DFT results

[Meep, on r2SCAN+U with the gap of HSE06] MnFeGaO4 [Imma]: wire-grid extinction ratio (ER) at λ = 193 nm = 18.5 dB, transmission of the wire grid at 193 nm = 38 %
[r²SCAN] Mo3B2 [P4/mbm]: Drude plasma frequency calculated with r2SCAN = 5.80 eV, line resistivity at 8 nm linewidth and 300 K (square cross-section, r2SCAN) = 29.3 μΩ·cm, phonon contribution to the resistivity at 77 K (Ziman formula, r2SCAN meta-GGA) = 2.14 μΩ·cm, Drude mean free time of electrons at 300 K from the r2SCAN functional = 6.7 fs, phonon-limited temperature coefficient of resistivity α (r2SCAN, 300 K) = 0.406 % per K, ratio of the largest to the smallest principal resistivity calculated with r2SCAN = 1.46
[the Boltzmann equation for a metal (on r2SCAN's electron-phonon coupling, with PBEsol's spin-orbit correction)] Ti3CBi [Cmcm, orthorhombic]: electronic mean free path ℓ at T = 300 K from r²SCAN, with any spin–orbit coupling correction included = 3.6 nm, phonon-limited electrical resistivity at 300 K (r2SCAN, including any spin-orbit correction) = 55.25 μΩ·cm, r2SCAN resistivity of a square wire of width 8 nm at 300 K, including any spin-orbit correction = 37.9 μΩ·cm, electron Drude lifetime τ_D at T = 300 K from r2SCAN, with spin–orbit correction if any = 10.6 fs, maximum-to-minimum directional resistivity ratio = 5.19, minimum eigenvalue of the electron-phonon resistivity tensor ρ_e-ph at 300 K = 31.15 μΩ·cm
[r2SCAN+rVV10] Ag5Te3 [I4/mcm, tetragonal]: net spin moment = 0.0 Bohr magnetons per atom
[r2SCAN+rVV10] Sn2SiTe6 [C2/c, monoclinic]: formation energy per atom = -0.1 eV atom⁻¹
[r²SCAN] Sc8C2N3 [C2/m, monoclinic]: electron–phonon coupling constant times mean square phonon energy in r2SCAN = 315 meV², α²F-weighted log-average phonon energy from r2SCAN = 38.0 meV
[r2SCAN+U, with HSE06's ε∞] BiCoO(AsO4) [P-1]: static dielectric constant = 13
[GGA-PBEsol] VPd6Al [P4/mmm, tetragonal] (remark: the magnetic order is undecided): maximum on-site magnetic moment = 0.49 Bohr magnetons, J_s = 0.00 T, magnitude of the spin polarization at the Fermi level = 0.00 %, energetic preference for ferromagnetism over the lowest-lying alternative ordering = -2 meV per magnetic atom
[r2SCAN+rVV10] Ag2Te3 [Fdd2]: ratio of the second-largest to the largest principal plasma energy = 0.81, solar absorptance of a flat surface = 43 %, daylight transmittance at a film thickness of 10 nm = 30 %, negative of the ratio of the real to the imaginary part of the permittivity at 633 nm = 0.31, reflectance (633 nm) = 53 %, 633 nm reflectivity contrast between light polarizations = 40 points
[r2SCAN with the coupling to phonons] Ho2RuZn3 [R-3m, rhombohedral]: Sommerfeld constant γ from r2SCAN = 9.88 mJ/(mol K²)
[r²SCAN] SrZn4O5 [P3m1, trigonal], (21-30) surface plane (remark: perhaps lowered by a distortion): surface energy σ = 0.5 J/m2
[r2SCAN, from the Fermi surface] SrPtIn [Pnma, orthorhombic]: mean intraband plasma frequency = 3.89 eV
[time-dependent r2SCAN] RuSb3O7 [C2]: TDDFT principal electron energy-loss peak position = 22.0 eV
[r²SCAN] BaGa2SiS6 [P1, triclinic]: calculated density = 3.55 g/cm^3, energy relative to competing phases = -13 meV per atom, cohesive energy E_c = 4.24 eV atom⁻¹ [observed: BaGa2SiS6 (trigonal, R3): density 3.622 g/cm³ (calculated from lattice parameters, X-ray)]
[r²SCAN] Hg2In2S [R-3m, rhombohedral]: net spin moment = 0.0 Bohr magnetons per atom
[r2SCAN+U] cupric molybdate-III: wavenumber of the softest optical phonon = 105 cm⁻¹
[r2SCANh] Ag2CdSiTeSe3 [Cm, monoclinic]: static dielectric constant = 10
[r²SCAN] Pb7SiO16 [Immm, orthorhombic]: calculated density = 9.07 g/cm^3, energy relative to competing phases = 93 meV per atom, cohesive energy E_c = 4.04 eV atom⁻¹
[HSE] NdZnAsO [P4/nmm, tetragonal]: aa component of the lattice thermal conductivity tensor at 300 K (phonon Boltzmann equation, DFT-HSE06) = 7.89 W/m·K, HSE06 phonon thermal conductivity in the b direction at 300 K from Boltzmann transport theory = 7.89 W/m·K, BTE-predicted c-direction phonon thermal conductivity κ_ph at 300 K in HSE06 = 2.86 W/m·K, mean free path above which phonons carry half of the heat at 300 K (Boltzmann transport, HSE06) = 19.2 nm, average isotopically pure lattice thermal conductivity at 300 K (BTE, HSE06) = 6.30 W/m·K, fractional four-phonon scattering rate Γ_4/Γ_tot of heat-carrying phonons at 300 K from the HSE06 Boltzmann transport equation (BTE) = 7.9 %
[r²SCAN] T2-molybdenum borosilicide: calculated density = 8.74 g/cm^3, energy relative to competing phases = 3 meV per atom, cohesive energy E_c = 6.07 eV atom⁻¹, electronic DOS g(E_F) = 0.57 per eV per atom [observed: density 8.8 g/cm³ (T2, tetragonal D8)]
[r2SCAN, harmonic] Cr3B4 [Immm, orthorhombic]: maximum phonon frequency (r2SCAN) = 944 cm⁻¹, DFT (r2SCAN) frequency of the lowest-lying period-doubling lattice mode (imaginary taken as negative) = 133 cm⁻¹, first phonon band gap edge ratio from r2SCAN (upper/lower, 1 when there is no gap) = 1.37, harmonic ρc_v(298 K) from r2SCAN = 3.307 MJ/(m³·K)
[r²SCAN] NaYSe2 [R-3m, rhombohedral], temperature: 300: lattice thermal conductivity κ_L in the c direction at 300 K from the phonon BTE with the r2SCAN functional = 1.74 W/m·K
[HSE] Tl2TcCl6 [Fm-3m, cubic]: computed direct band gap = 3.21 eV
[r²SCAN] CaPt3 [Pm-3m]: maximum zone-center phonon frequency without the nonanalytic correction = 263 cm⁻¹, wavenumber of the softest optical phonon = 118 cm⁻¹, frequency of Ca vibrating in phase with its periodic images = 247.8 cm⁻¹